First-principles data

When gaseous Mo(CO)2(NH3)⁺ (quartet, cation of: amminedicarbonylmolybdenum) is calculated with ωB97M-V//ωB97X-D3(BJ) (remark: a ground state's spin is unsure), the electronic energy of the doublet relative to the quartet is 0.12 eV. When gaseous IrCl⁺ (quartet, cation of: iridium monochloride) is calculated with PBE0-D3(BJ)//ωB97X-D3(BJ) (remark: the doublet is spin-contaminated, so the true gap may differ much), the electronic energy of the doublet relative to the quartet is 0.44 eV. We ran ωB97M-V//ωB97X-D3(BJ) on gaseous IrO (name: iridium monoxide) (remark: the doublet is spin-contaminated, so the true gap may differ much; a ground state's spin is unsure) and found that its electronic energy of the doublet relative to the quartet is 0.27 eV. When gaseous Co(MeCp)(CO)⁺ (quartet, cation of: carbonyl(methylcyclopentadienyl)cobalt) is calculated with r²SCAN-D4//ωB97X-D3(BJ) (remark: the doublet is spin-contaminated, so the true gap may differ much; a ground state's spin is unsure), the electronic energy of the doublet relative to the quartet is -0.16 eV. We ran B2GP-PLYP-D3(BJ)//ωB97X-D3(BJ) on gaseous WOS⁻ (quartet, anion of: oxosulfidotungsten) (remark: the doublet is spin-contaminated, so the true gap may differ much) and found that its electronic energy of the doublet relative to the quartet is 0.12 eV. We ran B2GP-PLYP-D3(BJ)//ωB97X-D3(BJ) on gaseous VO (name: vanadium monoxide) (remark: the doublet is spin-contaminated, so the true gap may differ much) and found that its electronic energy of the doublet relative to the quartet is 0.45 eV. We ran ωB97M-V//ωB97X-D3(BJ) on gaseous WClBr3⁻ (quartet, anion of: tribromochlorotungsten) (remark: the doublet is spin-contaminated, so the true gap may differ much) and found that its electronic energy of the doublet relative to the quartet is 0.36 eV. When gaseous WF(OH)⁻ (quartet, anion of: fluoro(hydroxo)tungsten) is calculated with B2GP-PLYP-D3(BJ)//ωB97X-D3(BJ) (remark: the doublet is spin-contaminated, so the true gap may differ much), the electronic energy of the doublet relative to the quartet is 0.30 eV. We ran ωB97M-V//ωB97X-D3(BJ) on gaseous TiI (name: titanium monoiodide) (remark: the doublet is spin-contaminated, so the true gap may differ much) and found that its electronic energy of the doublet relative to the quartet is 0.38 eV. When gaseous Ta(SH)⁺ (quartet, cation of: (sulfanyl)tantalum) is calculated with B2GP-PLYP-D3(BJ)//ωB97X-D3(BJ) (remark: the doublet is spin-contaminated, so the true gap may differ much), the electronic energy of the doublet relative to the quartet is 0.28 eV. We ran B2GP-PLYP-D3(BJ)//ωB97X-D3(BJ) on gaseous PdCl2⁺ (quartet, cation of: palladium dichloride) (remark: the doublet is spin-contaminated, so the true gap may differ much) and found that its electronic energy of the doublet relative to the quartet is 0.19 eV. We ran B2GP-PLYP-D3(BJ)//ωB97X-D3(BJ) on gaseous TaClBr2⁻ (quartet, anion of: dibromochlorotantalum) and found that its electronic energy of the doublet relative to the quartet is 0.20 eV. When gaseous IrCp⁻ (quartet, anion of: (cyclopentadienyl)iridium) is calculated with B2GP-PLYP-D3(BJ)//ωB97X-D3(BJ), the electronic energy of the doublet relative to the quartet is 0.61 eV. When gaseous TaCl3⁻ (quartet, anion of: tantalum trichloride) is calculated with B2GP-PLYP-D3(BJ)//ωB97X-D3(BJ) (remark: a ground state's spin is unsure), the electronic energy of the doublet relative to the quartet is 0.08 eV. We ran B2GP-PLYP-D3(BJ)//ωB97X-D3(BJ) on gaseous IrF⁻ (quartet, anion of: iridium monofluoride) and found that its electronic energy of the doublet relative to the quartet is 0.33 eV. We ran PBE0-D3(BJ)//ωB97X-D3(BJ) on gaseous NbF⁺ (quartet, cation of: niobium monofluoride) (remark: the doublet is spin-contaminated, so the true gap may differ much) and found that its electronic energy of the doublet relative to the quartet is 0.60 eV. When gaseous Si(NH3)⁻ (quartet, in loosely held pieces, anion of: amminesilicon) is calculated with ωB97M-V//ωB97X-D3(BJ) (remark: the doublet is spin-contaminated, so the true gap may differ much), the electronic energy of the doublet relative to the quartet is 0.55 eV. We ran r²SCAN-D4//ωB97X-D3(BJ) on gaseous NiCl2(NHMe2)⁺ (quartet, in loosely held pieces, cation of: dichloro(dimethylamine)nickel) (remark: a ground state's spin is unsure) and found that its electronic energy of the doublet relative to the quartet is -0.59 eV. We ran r²SCAN-D4//ωB97X-D3(BJ) on gaseous PdOBr (name: bromooxopalladium) (remark: the doublet is spin-contaminated, so the true gap may differ much) and found that its electronic energy of the doublet relative to the quartet is 0.23 eV. When gaseous RhBr⁺ (quartet, cation of: rhodium monobromide) is calculated with B2GP-PLYP-D3(BJ)//ωB97X-D3(BJ) (remark: the doublet is spin-contaminated, so the true gap may differ much), the electronic energy of the doublet relative to the quartet is 0.37 eV. When gaseous NiF3 (name: nickel trifluoride) is calculated with ωB97M-V//ωB97X-D3(BJ), the electronic energy of the doublet relative to the quartet is 0.45 eV. We ran ωB97M-V//ωB97X-D3(BJ) on gaseous IrF5⁺ (quartet, cation of: iridium pentafluoride) (remark: the doublet is spin-contaminated, so the true gap may differ much) and found that its electronic energy of the doublet relative to the quartet is 0.46 eV. When gaseous Zr(MeCp)Me⁻ (quartet, anion of: methyl(methylcyclopentadienyl)zirconium) is calculated with PBE0-D3(BJ)//ωB97X-D3(BJ) (remark: a ground state's spin is unsure), the electronic energy of the doublet relative to the quartet is 0.10 eV. When gaseous PdO(OH) (name: hydroxooxopalladium) is calculated with r²SCAN-D4//ωB97X-D3(BJ) (remark: the doublet is spin-contaminated, so the true gap may differ much), the electronic energy of the doublet relative to the quartet is 0.18 eV. When gaseous NBr⁻ (quartet, in loosely held pieces, anion of: nitrogen monobromide) is calculated with r²SCAN-D4//ωB97X-D3(BJ), the electronic energy of the doublet relative to the quartet is 0.38 eV. When gaseous RuCl(CO) (name: carbonylchlororuthenium) is calculated with ωB97M-V//ωB97X-D3(BJ) (remark: a ground state's spin is unsure), the electronic energy of the doublet relative to the quartet is 0.14 eV. When gaseous WFCl2 (name: dichlorofluorotungsten) is calculated with ωB97M-V//ωB97X-D3(BJ) (remark: the doublet is spin-contaminated, so the true gap may differ much), the electronic energy of the doublet relative to the quartet is 0.31 eV. When gaseous CoCl(CO)2⁺ (quartet, cation of: dicarbonylchlorocobalt) is calculated with r²SCAN-D4//ωB97X-D3(BJ), the electronic energy of the doublet relative to the quartet is 0.09 eV. When gaseous Ti(NEt2) (name: (diethylamido)titanium) is calculated with ωB97M-V//ωB97X-D3(BJ) (remark: the doublet is spin-contaminated, so the true gap may differ much; a ground state's spin is unsure), the electronic energy of the doublet relative to the quartet is 0.12 eV. We ran B2GP-PLYP-D3(BJ)//ωB97X-D3(BJ) on gaseous Ru(OH)4⁻ (quartet, anion of: tetrahydroxoruthenium) (remark: the doublet is spin-contaminated, so the true gap may differ much) and found that its electronic energy of the doublet relative to the quartet is 0.66 eV. We ran ωB97M-V//ωB97X-D3(BJ) on gaseous Ti(NEtMe) (name: (ethylmethylamido)titanium) (remark: the doublet is spin-contaminated, so the true gap may differ much; a ground state's spin is unsure) and found that its electronic energy of the doublet relative to the quartet is 0.13 eV. We ran B2GP-PLYP-D3(BJ)//ωB97X-D3(BJ) on gaseous Co(O2CH)⁻ (quartet, rearranged, anion of: (formato)cobalt) (remark: the doublet is spin-contaminated, so the true gap may differ much) and found that its electronic energy of the doublet relative to the quartet is 0.28 eV.